Computed values

Calculations on C10H20CuN2O4 (space group P1) with r2SCAN+rVV10 yield a VBM offset between the two spin channels of 0.63 eV and a fully spin-polarised energy range at the bottom of the conduction band of 2.24 eV.

Calculations on TlCeMo2O8 (space group No. 164) with r2SCAN+U yield a VBM offset between the two spin channels of 2.87 eV and a fully spin-polarised energy range at the bottom of the conduction band of 0.04 eV.

With r2SCAN+U+rVV10, we obtain for CsBiVI6 (space group P312) a VBM offset between the two spin channels of 0.80 eV and a fully spin-polarised energy range at the bottom of the conduction band of 0.01 eV.

With r2SCAN+rVV10, we obtain for Cs2LiAmCl6 (space group No. 225) a VBM offset between the two spin channels of 1.52 eV and a fully spin-polarised energy range at the bottom of the conduction band of 2.58 eV.

With r2SCAN, we obtain for Na3AgF6 (space group No. 14) a VBM offset between the two spin channels of 0.84 eV and a fully spin-polarised energy range at the bottom of the conduction band of 4.49 eV.

With r2SCAN+U, we obtain for LiCoRuF6 (space group P-31c) a VBM offset between the two spin channels of 0.29 eV and a fully spin-polarised energy range at the bottom of the conduction band of 1.29 eV.

With r2SCAN+U, we obtain for Li3SnV4O12 (space group No. 1) a VBM offset between the two spin channels of 1.71 eV and a fully spin-polarised energy range at the bottom of the conduction band of 0.33 eV.

Calculations on BaRuF6 (space group No. 2) with r2SCAN yield a VBM offset between the two spin channels of 0.72 eV and a fully spin-polarised energy range at the bottom of the conduction band of 1.87 eV.

With r2SCAN+U, we obtain for Li2VF5·H2O (space group P-1) a VBM offset between the two spin channels of 3.23 eV and a fully spin-polarised energy range at the bottom of the conduction band of 1.25 eV.

With r2SCAN+U, we obtain for NpVF6 (space group Fm-3m) a VBM offset between the two spin channels of 5.21 eV and a fully spin-polarised energy range at the bottom of the conduction band of 0.45 eV.

With r2SCAN+U+rVV10, we obtain for Rb6MnI8 (space group R-3) a VBM offset between the two spin channels of 0.03 eV and a fully spin-polarised energy range at the bottom of the conduction band of 0.30 eV.

With r2SCAN+rVV10, we obtain for C10H6CuN4O4 (space group No. 14) a VBM offset between the two spin channels of 0.67 eV and a fully spin-polarised energy range at the bottom of the conduction band of 0.34 eV.

Calculations on Ba7Ir(BO3)6 (space group No. 148) with r2SCAN yield a VBM offset between the two spin channels of 0.20 eV and a fully spin-polarised energy range at the bottom of the conduction band of 2.56 eV.

With r2SCAN+U, we obtain for BaV2(P2O7)2 (space group No. 2) a VBM offset between the two spin channels of 1.88 eV and a fully spin-polarised energy range at the bottom of the conduction band of 1.27 eV.

Calculations on NaPu4O12 (space group No. 2) with r2SCAN+U yield a VBM offset between the two spin channels of 0.84 eV and a fully spin-polarised energy range at the bottom of the conduction band of 0.07 eV.

With r2SCAN, we obtain for K2Na2Eu4Ta2O13 (space group No. 15) a VBM offset between the two spin channels of 0.86 eV and a fully spin-polarised energy range at the bottom of the conduction band of 3.49 eV.

Calculations on RbUV2O8 (space group No. 164) with r2SCAN+U yield a VBM offset between the two spin channels of 1.06 eV and a fully spin-polarised energy range at the bottom of the conduction band of 0.27 eV.

With r2SCAN+rVV10, we obtain for Tl2Np2ZrSe6 (space group C2/m) a VBM offset between the two spin channels of 0.95 eV and a fully spin-polarised energy range at the bottom of the conduction band of 0.25 eV.

Calculations on K2LiPuCl6 (space group No. 14) with r2SCAN+U yield a VBM offset between the two spin channels of 1.89 eV and a fully spin-polarised energy range at the bottom of the conduction band of 1.68 eV.

Calculations on Mg30ZnNiO32 (space group No. 123) with r2SCAN+U yield a VBM offset between the two spin channels of 0.29 eV and a fully spin-polarised energy range at the bottom of the conduction band of 0.64 eV.

With r2SCAN+U, we obtain for NaTiP2O7 (space group No. 14) a VBM offset between the two spin channels of 2.64 eV and a fully spin-polarised energy range at the bottom of the conduction band of 0.64 eV.

Calculations on Tl2Pb3PaSe6 (space group No. 12) with r2SCAN+rVV10 yield a VBM offset between the two spin channels of 0.86 eV and a fully spin-polarised energy range at the bottom of the conduction band of 0.09 eV.

Calculations on Tl3La2CeS6 (space group No. 12) with r2SCAN+rVV10 yield a VBM offset between the two spin channels of 1.05 eV and a fully spin-polarised energy range at the bottom of the conduction band of 0.26 eV.

With r2SCAN+U, we obtain for cuprorivaite (CaCuSi4O10) a VBM offset between the two spin channels of 0.60 eV and a fully spin-polarised energy range at the bottom of the conduction band of 1.79 eV.

Calculations on LaCoB5O10 (space group No. 14) with r2SCAN+U yield a VBM offset between the two spin channels of 0.18 eV and a fully spin-polarised energy range at the bottom of the conduction band of 1.11 eV.

Calculations on (NH4)2Ni(SO4)2·6H2O (space group No. 14) with r2SCAN+U+rVV10 yield a VBM offset between the two spin channels of 0.34 eV and a fully spin-polarised energy range at the bottom of the conduction band of 0.30 eV.

With r2SCAN+U+rVV10, we obtain for CoCrCl6 (space group No. 5) a VBM offset between the two spin channels of 0.26 eV and a fully spin-polarised energy range at the bottom of the conduction band of 0.11 eV.

With r2SCAN+U, we obtain for Cu2InCrO4 (space group P-3m1) a VBM offset between the two spin channels of 0.08 eV and a fully spin-polarised energy range at the bottom of the conduction band of 0.14 eV.

With r2SCAN, we obtain for Li7NpS6 (space group No. 146) a VBM offset between the two spin channels of 0.51 eV and a fully spin-polarised energy range at the bottom of the conduction band of 0.92 eV.

Calculations on Mo2(PO4)3 (space group No. 1) with r2SCAN+U yield a VBM offset between the two spin channels of 0.44 eV and a fully spin-polarised energy range at the bottom of the conduction band of 0.08 eV.

Calculations on Mn2OF3 (space group Cmcm) with r2SCAN+U yield a VBM offset between the two spin channels of 1.97 eV and a fully spin-polarised energy range at the bottom of the conduction band of 2.59 eV.

Calculations on LiAg2MnCl6 (space group No. 1) with r2SCAN+U yield a VBM offset between the two spin channels of 0.11 eV and a fully spin-polarised energy range at the bottom of the conduction band of 3.56 eV.